Simulation summary

formula & space group & theory & energy at which direct absorption first reaches 1 per micrometre [eV] & computed onset–gap separation (E_onset − E_gap) [eV] & energy at which direct absorption first reaches 10 per micrometre [eV] & α at 589 nm (direct transitions only) [per μm] & ideal solar cell efficiency for a 0.5 μm thick absorber with direct absorption only [%] \\
\hline
Co5(TeO3)4Br2 & C2/c & r2SCAN+U+rVV10 shifted to the HSE06 gap & 4.05 & 0.11 & 4.44 & 0.00 & 0.0 \\